Simulation summary

Zn₂InAl₃Se₈ [No. 81] | HSE06 | theoretical least direct gap: 2.88 eV | theoretical band gap with spin-orbit coupling: 2.74 eV
CrOCl [No. 59] | r²SCAN+U+rVV10 | theoretical least direct gap: 2.04 eV [observed: band gap = 3.2 eV]